First-principles data

According to r²SCAN, hexagonal YbAgSn(11-26) surface [P-6m2, #187] has a work function of 3.65 eV.
According to r²SCAN, the (13-1) surface of HfMo7 [C2/m] has a work function of 3.78 eV.
According to r²SCAN, tetragonal Ni5Pt4(301) surface [I4/mmm, #139] has a work function of 5.05 eV.
At the r²SCAN level, cubic Mg3Ni2(110) surface [P4132, #213] (NM calculation) shows a work function of 3.54 eV.
According to r²SCAN, hexagonal NaCaPt6Ag2B2(0001) surface [P6/mmm, #191] has a work function of 3.64 eV.
At the r²SCAN level, the (10-12) surface of NiPt2Be3 [P-3m1] shows a work function of 5.32 eV.
At the r²SCAN level, tetragonal Sc2CoGa(102) surface [P4/mmm, #123] shows a work function of 3.75 eV.
According to r²SCAN, the (100) surface of Ca2Th3Hf5N10 [C2/m] has a work function of 1.59 eV.
According to r²SCAN, monoclinic GdTi4C2O4(101) surface [P2/c, #13] has a work function of 2.40 eV.
According to r²SCAN, orthorhombic NiB(100) surface [Pnma, #62] (NM calculation) has a work function of 5.00 eV.
At the r²SCAN level, orthorhombic LiRhAl2(221) surface [Cmme, #67] shows a work function of 3.15 eV.
At the GGA-PBEsol level, orthorhombic Ti2TaO2N(120) surface [Amm2, #38] shows a work function of 3.74 eV.
According to GGA-PBEsol, tetragonal Pd2Al5(001) surface [I4/mmm, #139] has a work function of 4.53 eV.
At the r²SCAN level, the (001) surface of Li2As7Te12 [C2/m] shows a work function of 5.08 eV.
According to r²SCAN, tetragonal BaAl4(110) surface [I4/mmm, #139] has a work function of 3.46 eV.
According to r²SCAN, tetragonal ZrGa2Ge(110) surface [I-4m2, #119] has a work function of 4.05 eV.